First-principles data

| compound | space group | case | theory | remark | result |
|---|---|---|---|---|---|
| wurtzite AlN | P63mc | interstitial Zr, in the lowest form on its migration path | GGA-PBEsol | not checked against measurements | lowest principal value of the elastic dipole tensor for q = +2, EF = E_VBM (positive = expansive) 21.7 eV; intermediate principal component of the defect elastic dipole in charge state +2, Fermi energy at the valence-band maximum, positive for a defect that expands the host 22.4 eV; P_max(q = +2, EF = E_VBM), largest eigenvalue of the elastic dipole tensor (positive = expansion) 41.1 eV |
| α-Al₂O₃ | - | Cu(Al) center, ground-state structure at each charge state q | DD-r²SCAN | not checked against measurements | lowest principal value of the elastic dipole tensor for q = -2, EF = E_VBM (positive = expansive) 2.7 eV; intermediate principal component of the defect elastic dipole in charge state -2, Fermi energy at the valence-band maximum, positive for a defect that expands the host 23.2 eV; P_max(q = -2, EF = E_VBM), largest eigenvalue of the elastic dipole tensor (positive = expansion) 23.2 eV |
| monoclinic HfO₂ | P2₁/c, No. 14 | C(O) center, ground-state structure at each charge state q | r²SCAN | the supercell may bias an open shell's anisotropy; not checked against measurements | lowest principal value of the elastic dipole tensor for q = +3, EF = E_VBM (positive = expansive) -6.7 eV; intermediate principal component of the defect elastic dipole in charge state +3, Fermi energy at the valence-band maximum, positive for a defect that expands the host 1.4 eV; P_max(q = +3, EF = E_VBM), largest eigenvalue of the elastic dipole tensor (positive = expansion) 7.3 eV |
| diamond cubic Si | Fd-3m | As on Si's site next to a vacancy of Si, in the lowest form on its migration path | DD-r²SCAN | a rival form or path lies close; the same calculation in r2SCAN missed its lab check | minimum principal component of the elastic dipole tensor for q = 0 (positive = expansive) -21.8 eV; intermediate principal elastic dipole component, charge 0 (sign convention: positive = expansive) -4.8 eV; largest eigenvalue of the defect force-dipole tensor at charge 0 (positive when the defect expands the lattice) 0.9 eV |
| bixbyite In₂O₃ | - | Br(O) center, ground-state structure at each charge state q | r²SCAN | the supercell may bias an open shell's anisotropy; not checked against measurements | lowest principal value of the elastic dipole tensor for q = +2, EF = E_VBM (positive = expansive) 14.0 eV; intermediate principal component of the defect elastic dipole in charge state +2, Fermi energy at the valence-band maximum, positive for a defect that expands the host 16.7 eV; P_max(q = +2, EF = E_VBM), largest eigenvalue of the elastic dipole tensor (positive = expansion) 25.4 eV |
| 4H-SiC | - | Oᵢ center, ground-state structure at each charge state q | HSE | not checked against measurements | lowest principal value of the elastic dipole tensor for q = +1, EF = E_VBM (positive = expansive) 6.2 eV; intermediate principal component of the defect elastic dipole in charge state +1, Fermi energy at the valence-band maximum, positive for a defect that expands the host 9.7 eV; P_max(q = +1, EF = E_VBM), largest eigenvalue of the elastic dipole tensor (positive = expansion) 27.5 eV |
| zinc-blende SiGe | F-43m | interstitial Si, an ordered alloy, in its lowest form at each charge | r²SCAN | not checked against measurements | minimum principal component of the elastic dipole tensor for q = 0 (positive = expansive) 3.3 eV; intermediate principal elastic dipole component, charge 0 (sign convention: positive = expansive) 6.3 eV; largest eigenvalue of the defect force-dipole tensor at charge 0 (positive when the defect expands the lattice) 14.4 eV |
| bixbyite Sc₂O₃ | - | N(O) center, ground-state structure at each charge state q | r²SCAN | not checked against measurements | lowest principal value of the elastic dipole tensor for q = -1, EF = E_VBM (positive = expansive) 2.9 eV; intermediate principal component of the defect elastic dipole in charge state -1, Fermi energy at the valence-band maximum, positive for a defect that expands the host 3.2 eV; P_max(q = -1, EF = E_VBM), largest eigenvalue of the elastic dipole tensor (positive = expansion) 4.7 eV |
| diamond (C) | - | V(C)–N(C), at the lowest point of the migration energy curve | HSE | the same calculation in r2SCAN missed its lab check | minimum principal component of the elastic dipole tensor for q = 0 (positive = expansive) -8.0 eV; intermediate principal elastic dipole component, charge 0 (sign convention: positive = expansive) 0.1 eV; largest eigenvalue of the defect force-dipole tensor at charge 0 (positive when the defect expands the lattice) 8.9 eV |
| wurtzite BeO | - | Pᵢ center, at the lowest point of the migration energy curve | r²SCAN | a rival form or path lies close; not checked against measurements | lowest principal value of the elastic dipole tensor for q = -1, EF = E_VBM (positive = expansive) 24.0 eV; intermediate principal component of the defect elastic dipole in charge state -1, Fermi energy at the valence-band maximum, positive for a defect that expands the host 41.2 eV; P_max(q = -1, EF = E_VBM), largest eigenvalue of the elastic dipole tensor (positive = expansion) 41.4 eV |
| alpha-quartz SiO₂ | - | Mg(Si) center, ground-state structure at each charge state q | DD-r²SCAN | the supercell may bias an open shell's anisotropy; not checked against measurements | lowest principal value of the elastic dipole tensor for q = -1, EF = E_VBM (positive = expansive) 0.8 eV; intermediate principal component of the defect elastic dipole in charge state -1, Fermi energy at the valence-band maximum, positive for a defect that expands the host 2.2 eV; P_max(q = -1, EF = E_VBM), largest eigenvalue of the elastic dipole tensor (positive = expansion) 7.8 eV |
| HfZrO4 | Pc | Ag on Hf's site, an ordered alloy, in its lowest form at each charge | DD-r²SCAN | not checked against measurements | lowest principal value of the elastic dipole tensor for q = -1, EF = E_VBM (positive = expansive) -5.8 eV; intermediate principal component of the defect elastic dipole in charge state -1, Fermi energy at the valence-band maximum, positive for a defect that expands the host 0.3 eV; P_max(q = -1, EF = E_VBM), largest eigenvalue of the elastic dipole tensor (positive = expansion) 9.8 eV |
| HfSiO₄ | I4₁/amd, No. 141 | Mn(Hf) center, ground-state structure at each charge state q | HSE | the supercell may bias an open shell's anisotropy; not checked against measurements | lowest principal value of the elastic dipole tensor for q = -2, EF = E_VBM (positive = expansive) 7.6 eV; intermediate principal component of the defect elastic dipole in charge state -2, Fermi energy at the valence-band maximum, positive for a defect that expands the host 7.6 eV; P_max(q = -2, EF = E_VBM), largest eigenvalue of the elastic dipole tensor (positive = expansion) 12.6 eV |
| beta-Ga₂O₃ | - | Zr(Ga) center, ground-state structure at each charge state q | DD-r²SCAN | not checked against measurements | lowest principal value of the elastic dipole tensor for q = +1, EF = E_VBM (positive = expansive) 9.4 eV; intermediate principal component of the defect elastic dipole in charge state +1, Fermi energy at the valence-band maximum, positive for a defect that expands the host 10.9 eV; P_max(q = +1, EF = E_VBM), largest eigenvalue of the elastic dipole tensor (positive = expansion) 11.8 eV |
| MgO | Fm-3m | interstitial P, in the lowest form on its migration path | HSE | not checked against measurements | lowest principal value of the elastic dipole tensor for q = -1, EF = E_VBM (positive = expansive) 33.7 eV; intermediate principal component of the defect elastic dipole in charge state -1, Fermi energy at the valence-band maximum, positive for a defect that expands the host 38.8 eV; P_max(q = -1, EF = E_VBM), largest eigenvalue of the elastic dipole tensor (positive = expansion) 38.8 eV |
| wurtzite ZnO | P63mc | Cu on Zn's site next to interstitial H, in its lowest form at each charge | HSE | not checked against measurements | lowest principal value of the elastic dipole tensor for q = +1, EF = E_VBM (positive = expansive) 3.4 eV; intermediate principal component of the defect elastic dipole in charge state +1, Fermi energy at the valence-band maximum, positive for a defect that expands the host 9.2 eV; P_max(q = +1, EF = E_VBM), largest eigenvalue of the elastic dipole tensor (positive = expansion) 9.7 eV |
| theta-TaN | - | S(Ta) center | RPBE | a doubtful electronic state; not checked against measurements | P_min, lowest principal value of the elastic dipole tensor Pij (P > 0 for expansion) 2.6 eV; intermediate eigenvalue of the elastic dipole tensor (positive for lattice expansion) 5.8 eV; elastic dipole tensor, max. principal value (> 0 for expansion) 5.8 eV |
| GaN | - | Coᵢ center, ground-state structure at each charge state q | DD-r²SCAN | not checked against measurements | lowest principal value of the elastic dipole tensor for q = +1, EF = E_VBM (positive = expansive) 7.4 eV; intermediate principal component of the defect elastic dipole in charge state +1, Fermi energy at the valence-band maximum, positive for a defect that expands the host 15.1 eV; P_max(q = +1, EF = E_VBM), largest eigenvalue of the elastic dipole tensor (positive = expansion) 15.1 eV |
| zinc-blende GaSb | F-43m | interstitial H, in its lowest form at each charge | HSE | not checked against measurements | lowest principal value of the elastic dipole tensor for q = +1, EF = E_VBM (positive = expansive) 4.5 eV; intermediate principal component of the defect elastic dipole in charge state +1, Fermi energy at the valence-band maximum, positive for a defect that expands the host 4.5 eV; P_max(q = +1, EF = E_VBM), largest eigenvalue of the elastic dipole tensor (positive = expansion) 7.2 eV |
| β-Si₃N₄ | - | Pb(Si) center, ground-state structure at each charge state q | r²SCAN | not checked against measurements | lowest principal value of the elastic dipole tensor for q = -2, EF = E_VBM (positive = expansive) 9.8 eV; intermediate principal component of the defect elastic dipole in charge state -2, Fermi energy at the valence-band maximum, positive for a defect that expands the host 11.3 eV; P_max(q = -2, EF = E_VBM), largest eigenvalue of the elastic dipole tensor (positive = expansion) 35.6 eV |
| C16 CuAl₂ | - | P(Al) center | GGA-PBEsol | not checked against measurements | P_min, lowest principal value of the elastic dipole tensor Pij (P > 0 for expansion) -3.6 eV; intermediate eigenvalue of the elastic dipole tensor (positive for lattice expansion) -2.4 eV; elastic dipole tensor, max. principal value (> 0 for expansion) 1.1 eV |
| tetragonal GeO₂ | - | W(Ge) center, ground-state structure at each charge state q | DD-r²SCAN | the supercell may bias an open shell's anisotropy; not checked against measurements | lowest principal value of the elastic dipole tensor for q = +1, EF = E_VBM (positive = expansive) 7.8 eV; intermediate principal component of the defect elastic dipole in charge state +1, Fermi energy at the valence-band maximum, positive for a defect that expands the host 9.2 eV; P_max(q = +1, EF = E_VBM), largest eigenvalue of the elastic dipole tensor (positive = expansion) 17.9 eV |